PET-OMat-S (machine-learned potential) gives PtNi5Si6 [No. 25] (remark: doubtful) a formation energy per atom of -0.45 eV per atom. DFT-LDA gives Hf4IrNi3 [R-3m] (remark: doubtful: it includes the strain energy of another functional's geometry) a formation energy per atom of -0.57 eV per atom. MACE-MPA-0 (machine-learned potential) predicts that AlPS2Se2 [No. 1] has a formation energy per atom of -0.46 eV per atom. MACE-MPA-0 (machine-learned potential) predicts that Ir2Ni [No. 63] has a formation energy per atom of 0.03 eV per atom. DFT (r2SCAN) predicts that Zr2AlO5 [Cmcm] has a formation energy per atom of -3.38 eV per atom. MS-PBEl predicts that ZrV2Se6 [No. 162] (remark: doubtful: it includes the strain energy of another functional's geometry) has a formation energy per atom of -0.86 eV per atom. DFT (r2SCAN) gives Al2Cu [No. 141] a formation energy per atom of -0.09 eV per atom. When Al2Cu (I4/mcm) is measured, the formation enthalpy is -9.75 kcal/mol (298 K). AM05 gives MgPd6Ga [No. 123] (remark: doubtful: it includes the strain energy of another functional's geometry) a formation energy per atom of -0.46 eV per atom. PET-OMat-S (machine-learned potential) gives PtCo4 [I4/m] a formation energy per atom of -0.04 eV per atom. PET-OMAD-S (machine-learned potential) gives Sc6C [No. 162] a formation energy per atom of -0.17 eV per atom. hybrid DFT (HSE06) gives CuAg2In2 [No. 164] (remark: doubtful: it includes the strain energy of another functional's geometry) a formation energy per atom of 0.01 eV per atom. WC predicts that La4AgZn2Al [No. 12] (C2/m site ordering) (remark: doubtful: it includes the strain energy of another functional's geometry) has a formation energy per atom of -0.24 eV per atom. DFT (r2SCAN) gives Hf4Ta4Ti7Mn [No. 215] a formation energy per atom of 0.11 eV per atom. DFT (PBEsol) gives Ba3Pb5O8 [No. 107] a formation energy per atom of -1.69 eV per atom. LAK predicts that InAl4N5 [Imm2] has a formation energy per atom of -1.26 eV per atom. DFT (r2SCAN) predicts that Ce2NiRh5B2 [No. 139] (remark: doubtful: it includes the strain energy of another functional's geometry) has a formation energy per atom of -0.70 eV per atom. PET-OMAD-S (machine-learned potential) predicts that SrLaLiSTe2 [No. 63] has a formation energy per atom of -1.60 eV per atom. DFT (PBEsol) predicts that FeNi4PdSb [No. 123] has a formation energy per atom of -0.05 eV per atom. DFT (PBEsol) gives LiIBr2 [No. 166] a formation energy per atom of -0.96 eV per atom. WC predicts that BaMgAg2Ta2O8 [No. 147] (remark: doubtful: it includes the strain energy of another functional's geometry) has a formation energy per atom of -2.23 eV per atom. DFT (r2SCAN) predicts that Cd5Al2 [No. 15] has a formation energy per atom of 0.16 eV per atom. DFT (PBEsol) predicts that CoPd3Ge2Si2 [No. 99] has a formation energy per atom of -0.46 eV per atom. hybrid DFT (HSE06) gives Hf2Pt6B [No. 225] (remark: doubtful: it includes the strain energy of another functional's geometry) a formation energy per atom of -0.90 eV per atom. DFT (PBEsol) predicts that Cu6SnTeS8 [No. 216] has a formation energy per atom of -0.12 eV per atom. OFR2 predicts that Mg3Hg4Se7 [No. 160] (R3m chemical order, 43% hetero-pairs) (remark: doubtful: it includes the strain energy of another functional's geometry) has a formation energy per atom of -0.68 eV per atom. DFT (PBEsol) gives SrHfN2O8 [P-3] a formation energy per atom of -1.47 eV per atom. PET-MAD-S 1.6 (machine-learned potential) predicts that Ba4SiF4 [No. 12] has a formation energy per atom of -2.76 eV per atom. DFT (r2SCAN) predicts that Mg3Au2Zn [No. 65] has a formation energy per atom of -0.46 eV per atom. hybrid DFT (HSE06) gives Au2CdGeTe4 [No. 121] (remark: doubtful: it includes the strain energy of another functional's geometry) a formation energy per atom of -0.20 eV per atom. DFT-LDA predicts that BaSbTe2F [P4/mmm] has a formation energy per atom of -1.35 eV per atom. DFT (PBEsol) predicts that Mg2LaTaO6 [R-3] has a formation energy per atom of -2.93 eV per atom. PET-OMat-S (machine-learned potential) predicts that W2RuPt [No. 123] has a formation energy per atom of -0.15 eV per atom.